Within rev-vdW-DF2//r2SCAN+rVV10, the reaction O-H* + Ru(tmm)(CO)3 → O-Ru(CO)3(tmm·H)* (Ru(tmm)(CO)3 = tricarbonyl(trimethylenemethane)ruthenium) at a full inhibitor layer of pyridine (bound by pyridine → C5H4N* + H*; 2.0 per nm²), less one molecule per cell, on amorphous MoO3 with an OH density of 4.1 nm⁻², as a model of native Mo oxide (1.46 nm² periodic slab model) (remark: not checked against measurements; one patch of a glass that a learned potential made) is found to have a reaction energy (from the separated reactants to the adsorbed products) of -0.79 eV. Within HSE06-D3(BJ)//r2SCAN+rVV10, the reaction Hf(NMe2)4 → HfC8H24N4(H)* (in which the surface's O-H bond parts, with what it took from the surface in brackets; Hf(NMe2)4 = tetrakis(dimethylamido)hafnium) at a full inhibitor layer of butyltrihydroxysilane (bound by Si(nBu)(OH)3 + OH* → SiC4H11O3* + H2O; 4.2 per nm²), less one molecule per cell, on a-HfO2 with an OH site density of 6.7 sites/nm² (1.19 nm² periodic slab model) (remark: not checked against measurements; one patch of a glass that a learned potential made; the reference layer relaxed to a lower form) is found to have a reaction energy (from the separated reactants to the adsorbed products) of -1.53 eV. Within HSE06-D3(BJ)//r2SCAN+rVV10, the reaction Ru(EtCp)2 → RuC14H17* + H* (Ru(EtCp)2 = bis(ethylcyclopentadienyl)ruthenium) at a full inhibitor layer of butanethiol (bound by BuSH → C4H9S* + H*; 0.7 per nm²) on dried amorphous SiO2 surface exposing strained Si sites (free OH density 1.4 nm⁻²) (1.45 nm² periodic slab model) (remark: not checked against measurements; one patch of a glass that a learned potential made; the slab has a lower form) is found to have a reaction energy (from the separated reactants to the adsorbed products) of -0.10 eV. Within r2SCAN+rVV10, the reaction Hf(NMe2)4 → C8H23HfN4* + H* (by C-H scission; Hf(NMe2)4 = tetrakis(dimethylamido)hafnium) at a full inhibitor layer of phenol (bound by phenol → C6H5O* + ½ H2; 2.7 per nm²), less one molecule per cell, on clean tungsten (110) surface (1.48 nm² periodic slab model) (remark: not checked against measurements) is found to have a reaction energy (from the separated reactants to the adsorbed products) of -1.58 eV. Within optB88-vdW//r2SCAN+rVV10, the reaction C4H9S* → C4H9* + S* at a full inhibitor layer of butanethiol (bound by BuSH → C4H9S* + ½ H2; 5.9 per nm²) on clean copper (100) surface (1.01 nm² periodic slab model) (remark: r2SCAN+rVV10 missed its lab check on layers' densities and losses; the products may lie far above their lowest places) is found to have a reaction energy (to the adsorbed products) of 0.50 eV. Within rev-vdW-DF2//r2SCAN+rVV10, the reaction Ru(cymene)(chd) → Ru(cymene)* + chd* (Ru(cymene)(chd) = (1,3-cyclohexadiene)(p-cymene)ruthenium) at a full inhibitor layer of bis(dimethylamino)dimethylsilane (bound by SiMe2(NMe2)2 → SiC4H12N* + C2H6N*; 1.1 per nm²) on bare TiN(100) (1.78 nm² cell) (remark: not checked against measurements; a spectator ligand has slipped on or left its metal; other bonds change too) is found to have a reaction energy (from the separated reactants to the adsorbed products) of 0.47 eV. The reaction C3H8ClSi* + H2O → SiMe3Cl + OH* at a full inhibitor layer of chlorotrimethylsilane (bound by SiMe3Cl → SiC3H8Cl* + ½ H2; 2.5 per nm²) on clean ruthenium (0001) surface (1.57 nm² periodic slab model) was studied in r2SCAN+rVV10 (remark: this method missed its lab check on layers' densities and losses; other bonds change too; some of the layer's molecules broke further as it was packed), where its reaction energy (from the separated reactants to the adsorbed products) equals -1.20 eV, its reaction energy (from the separated reactants to the separated products) equals -0.38 eV and its desorption energy of the gaseous product equals 0.82 eV.